Calculated properties

With DFT (r2SCAN), we obtain for Zn6PdIr (Pmm2) a ΔH_f of -0.31 eV/atom. With DFT (r2SCAN), we obtain for AlFe2Ca (Pmma) a ħω_p of 3.85 eV, a Fermi velocity v_F (rms) of 4.22 ×10⁵ m/s, a λ × ρ_0 of 17.4 ×10⁻¹⁶ Ω m², a plasma frequency along the direction where it is lowest of 3.37 eV, a maximum plasma frequency of 4.16 eV and a resistivity–mean free path product along the best axis of 13.6 ×10⁻¹⁶ Ω m². Calculations on C12H18Cu4I4N4 (P-1) with r²SCAN+rVV10 yield a second-order elastic constant C44 of 18.6 GPa, a second-order elastic constant C55 of 11.3 GPa, a second-order elastic constant C66 of 8.3 GPa, a second-order elastic constant C14 of -4.2 GPa, a second-order elastic constant C15 of 0.4 GPa and a second-order elastic constant C16 of -1.5 GPa. With hybrid DFT (HSE06), we obtain for VIn2F6 (P21/c) a computed electronic band gap of 0.93 eV. Calculations on Zn2AuMg (Cmcm) with DFT (r2SCAN) yield an atomic volume of 17.4 Å³ per atom. Calculations on Ir3Ni2Co3 (C2/m) with DFT (r2SCAN) yield a second-order elastic constant C46 of -39.6 GPa. With r²SCAN+rVV10, we obtain for HfGeTe (P4/nmm) a color coordinate L* of 67, a CIE 1976 a* coordinate of -1, a color parameter b* of -7 and a C*_ab of 7. Calculations on Bi3Ni3TaMg2 (Cc) with DFT (r2SCAN) yield an electron effective mass m_e* at 13° from c of 0.50 m0, an effective mass of electrons at an angle of 13° to the normal of the (100) plane of 0.93 m0 and an electron m* (∥ b) of 0.98 m0. Calculations on RhCoCaB2 (I-4m2) with DFT (r2SCAN) yield a second-order elastic constant C11 of 274 GPa, a second-order elastic constant C12 of 94.8 GPa, a second-order elastic constant C13 of 32.9 GPa, a second-order elastic constant C33 of 127 GPa, a second-order elastic constant C44 of 46.5 GPa and a second-order elastic constant C66 of 146 GPa. Calculations on TlNpSn2Cl8 (P-1) with r²SCAN+U yield a 5s orbital population per Sn atom (occupied states) of 1.9, a DOS-weighted average of E − E_VBM over occupied Sn 5s states of -5.13 eV, a 5p orbital population per Sn atom (occupied states) of 1.3, a 3p orbital population per Cl atom (occupied states) of 5.4 and a DOS-weighted average of E − E_VBM over occupied Cl 3p states of -3.07 eV. Calculations on BiIn4 (Cmce) with r²SCAN+rVV10 yield an interband contribution to ε_2 at 3 eV of 9.5 and an interband contribution to ε_2 at 5 eV of 2.3. With DFT (r2SCAN), we obtain for SnIn3 (P4/mmm) a reflectance (λ = 450 nm) of 88 %, a reflectance (λ = 550 nm) of 87 %, a reflectance (λ = 633 nm) of 88 % and a reflectance (λ = 650 nm) of 88 %.